Calculated properties

Crystal	Case	Method	Remark	Nuclear quadrupole coupling constant C_Q of ¹⁷O [MHz]	EFG tensor asymmetry
amorphous InGaZnO₄ quenched at 3 K/ps	O atom (bonded to 3 Ga at 1.86 to 1.93 Å), defect-free quenched configuration #2	r²SCAN	such values missed their lab check; a learned potential made the glass	6.36	0.18